Computed values

pristine Mo(110), MoO2Cl2 adsorbed on a full inhibitor layer of ethanol (bound by EtOH → C2H5O* + ½ H2; 5.9 per nm²), supercell area of 1.54 nm²; r2SCAN+rVV10 (remark: not checked against measurements; it binds more strongly between the inhibitors; the adsorbed precursor is ionized, so this holds only at about one per cell); energy change on adsorption of the intact molecule (negative if bound) -1.24 eV
bare W(110), tetrakis(dimethylamido)hafnium adsorbed on a full inhibitor layer of butyl(dimethylamino)dimethylsilane (bound by SiMe2(nBu)(NMe2) → SiC8H20N* + ½ H2; 2.0 per nm²), 1.48 nm² cell; rev-vdW-DF2//r2SCAN+rVV10 (remark: not checked against measurements); energy change on adsorption of the intact molecule (negative if bound) -0.81 eV
methylated a-SiO₂ (SiOCH model) with 2.8 Si-CH₃ and 1.4 OH per nm², Hf(NO3)4 adsorbed, supercell area of 1.45 nm²; optB88-vdW//r2SCAN+rVV10 (remark: not checked against measurements; one patch of a glass that a learned potential made; the slab may have a lower form); energy change on adsorption of the intact molecule (negative if bound) -1.19 eV
a-Al₂O₃ (7.2 OH/nm²), Mo(C6H6)2 adsorbed on a full inhibitor layer of bis(dimethylamino)dimethylsilane (bound by SiMe2(NMe2)2 + H* → SiC4H12N* + C2H7N; 1.8 per nm²), supercell area of 1.11 nm²; r2SCAN+rVV10 (remark: not checked against measurements; a structure isn't fully relaxed; one patch of a glass that a learned potential made; the slab has a lower form); energy change on adsorption of the intact molecule (negative if bound) -0.63 eV
TiN(100) (clean surface), MoO2Cl2 adsorbed on a full inhibitor layer of butylphosphonic acid (bound by BuPO3H2 → PC4H10O3* + ½ H2; 5.6 per nm²), supercell area of 1.78 nm²; r2SCAN+rVV10 (remark: not checked against measurements); energy change on adsorption of the intact molecule (negative if bound) -0.52 eV
amorphous Si₃N₄ surface with 4.3 NH₂ nm⁻² and 4.3 NH nm⁻², methylsilane adsorbed, supercell area of 1.16 nm²; optB88-vdW//r2SCAN+rVV10 (remark: not checked against measurements; one patch of a glass that a learned potential made; the slab has a lower form); energy change on adsorption of the intact molecule (negative if bound) -0.48 eV
bare Cu(111), (cyclopentadienyl)tris(dimethylamido)hafnium adsorbed on a full inhibitor layer of 3-hexyne (bound by hexyne → C6H9* + ½ H2; 2.7 per nm²), 1.48 nm² cell; optB88-vdW//r2SCAN+rVV10 (remark: not checked against measurements; the inhibitors move aside, over an unknown barrier); energy change on adsorption of the intact molecule (negative if bound) -1.08 eV
clean C54-TiSi₂(001), H2 adsorbed, supercell area of 1.57 nm²; rev-vdW-DF2//r2SCAN+rVV10 (remark: not checked against measurements; the slab has a lower form); energy change on adsorption of the intact molecule (negative if bound) -0.39 eV